Computed values

Crystal & Space group & Case & Functional & Remark & Result \\
\hline
the reaction H2* + I* → HI* + H* on Cu(111) & - & - & rev-vdW-DF2 & not checked against measurements & reaction energy for separately adsorbed reactants and products 1.22 eV \\
pristine TiN(100) & - & reaction HfCl4 → HfCl3* + Cl* at a full inhibitor layer of butanethiol (bound by BuSH → C4H9S* + ½ H2; 5.6 per nm²), surface cell area 1.78 nm², p = 10 Pa & transition-state theory on optB88-vdW//r2SCAN+rVV10 & not checked against measurements; from a constrained structure, not a true saddle; other bonds change too; the inhibitors move aside, over an unknown barrier; the reference layer relaxed to a lower form; the top may be a constrained point on the way into the layer; with estimated vibrations & log10 of the backward rate constant (s⁻¹) at 250 °C -2.4 \\
gas-phase reaction Si(OCH3)3(CH2CH2CH3) + HOSiH2OSiH2OH → Si(OCH3)2(CH2CH2CH3)(OSiH2OSiH2OH) + CH3OH & - & path: proton relay through the neighboring OH; second reactant: a molecular model of a pair of neighbouring silanols; surface modeled: silica & ωB97M-V//ωB97X-D3(BJ) & not checked against measurements; the direct proton transfer may be lower & Δ‡H at 298 K (singlet PES, referenced to separated reactants) 69.0 kJ mol⁻¹ \\
Sb adatom on Mo(110) & - & - & transition-state theory on RPBE with r2SCAN+rVV10's prefactor & the same calculation in r2SCAN+rVV10 missed its lab check on barriers & per-path rate constant for hopping in the lowest-barrier direction at 25 °C 1200 s⁻¹; per-path rate constant for hopping in the lowest-barrier direction at 100 °C 87000 s⁻¹; per-path rate constant for hopping in the lowest-barrier direction at 250 °C 1.1e+07 s⁻¹; per-path rate constant for hopping in the lowest-barrier direction at 400 °C 1.6e+08 s⁻¹ \\
CHCC(CH)CHC adsorbed on the Ru (10-15) facet & - & - & rev-vdW-DF2 & - & minimum adsorbate–surface C–Ru distance 2.03 angstrom; largest C-C bond length inside the adsorbate 1.48 angstrom; C–H bond length in the adsorbate 1.10 angstrom \\
atomic hydrogen occupying a subsurface interstice of cobalt/silicon-terminated CoSi(100) & - & 10.3 H/nm² adlayer (8 per cell), weakest-bound atom placed in its most stable position at most 2.15 Å beneath the surface, all others adsorbed & rev-vdW-DF2 & metastable, as a structure with two adatoms bonded lies lower & max. host atom displacement (combined effect of all H in the cell) 0.14 angstrom; host-lattice strain energy per cell due to all H atoms 0.42 eV \\
α-GaN & - & point defect $\mathrm{As_{Ga}}$, neutral defects, 1 × 10²⁰ cm⁻³, directionally averaged & r2SCAN + T-matrix and Boltzmann transport & this method missed its lab check & k$_{L}$ (T = 300 K, boundary scattering length 20 nm) 16.1 W m-1 K-1; k$_{L}$ (T = 300 K, boundary scattering length 100 nm) 34.5 W m-1 K-1; k$_{L}$ (T = 300 K, boundary scattering length 1000 nm) 63.6 W m-1 K-1 \\
bixbyite In$_{2}$O$_{3}$ & - & point defect $\mathrm{Cr_{In}}$, S = 3/2 center of charge 0 and roughly S$_{6}$ symmetry, on the In site coordinated by 6 O at 2.18 Å on average & PBEsol on HSE06 geometries & - & N↑ − N↓ summed over all Cr atoms 2.73 electrons; N↑ − N↓ summed over all In atoms 0.13 electrons; N↑ − N↓ summed over all O atoms 0.15 electrons \\
gaseous CH⁻ & - & triplet, anion of: methylidyne & ωB97M-V//ωB97X-D3(BJ) & the singlet is spin-contaminated, so the true gap is probably about twice this & E(singlet) − E(triplet) 0.48 eV \\
gaseous IrCl3Br & - & name: bromotrichloroiridium & ωB97M-V//ωB97X-D3(BJ) & a ground state's spin is unsure & change in electronic energy from quartet to doublet 0.04 eV \\
wurtzite AlN & P6$_{3}$mc, hexagonal & ($\mathrm{v_{N}}$ + $\mathrm{v_{Al}}$) complex, charge +3, spin 3/2, about Cs symmetry, nucleus: Al with 4 N at 1.87 to 1.88 Å, 1.88 Å from the atom with the most spin & r2SCAN on HSE06 geometries & a state with opposed spins is lower; the ground state is unsure; the isotropic part lacks core polarization & ²⁷Al isotropic hyperfine coupling constant -10.7 MHz; axial hyperfine coupling constant b of ²⁷Al with A∥ = a + 2b 0.34 MHz \\
full-Heusler PbPd$_{2}$Y & - & structure optimized with r2SCAN & r2SCAN & the lattice has imaginary phonons at 295 K in one or more functionals & v$_{F}$ (Fermi-surface average) 6.92 ×10⁵ m/s \\
non-crystalline SiO$_{2}$ carrying 4.1 Si-CH$_{3}$ terminations per nm² of surface & - & B atom (in BF2; bonded to 2 F, and to C of the surface) of reacted BF3 (split into CH3BF2 (with CH3 from the slab, with no bond to the surface) and F (on Si)), surface concentration Γ = 0.69 nm⁻² & PBEsol ΔSCF on r2SCAN+rVV10 geometries & its lab check passed, but had no case like this; one small patch, and a learned potential made the glass; other products may be lower & B 1s core ionization energy (relative to the vacuum level of the surface with no adsorbate, calibrated using one experimental peak) 198.52 eV \\
MgO & Fm-3m & interstitial Zn & HSE06 & a lower state may be missing; a charge may not be stable; this method missed its lab check on levels & 0–0 transition energy for hole capture starting from charge state +1 5.07 eV; E$_{rel}$ (h⁺ capture at q = +1) 1.86 eV; average vibrational quantum for hole capture by a center of charge +1 57 meV; classical barrier ΔE$_{b}$ for non-radiative hole capture in the +1 charge state 1.38 eV; emission maximum assuming radiative hole capture by a center of charge +1 3.21 eV; FWHM at 300 K of the luminescence from hole capture by a centre of charge +1 0.86 eV \\
a regular Al-O bond near the interface of amorphous Al2O3 on amorphous InGaZnO4 & - & 0.3 Å into the amorphous InGaZnO4 from interface 1, total charge 0, reaction: among the atoms of Al-O + HF, a step that breaks In-O, In-O, In-O, In-O, In-O, O-Al and O-H and forms In-F, In-O, In-O, In-O, In-O, O-Al and O-H & r2SCAN+rVV10 & one path at one site in one model; may include a change elsewhere in the stack; not checked against measurements & energy of the initial state with respect to the neutral site plus free HF -1.08 eV; E$_{FS}$ − E(site⁰) − E(HF, gas) -0.85 eV \\
a free-standing (101) film of 6 cation layers cut from tetragonal (P42/nmc) ZrO2 & - & indexed on a 3.6 × 3.6 × 5.2 Å cell, bare, doped with 1 Sr for Zr and 1 O vacancy per 45 Å² cell, dopants in the middle layers & r2SCAN on r2SCAN+rVV10 geometries & not checked against measurements; the doped film is only metastable & dissolution energy of rocksalt SrO with displaced host cations forming monoclinic ZrO$_{2}$ 0.116 eV per Sr; magnitude of the doping-induced change in the vacuum-level step 0.15 eV \\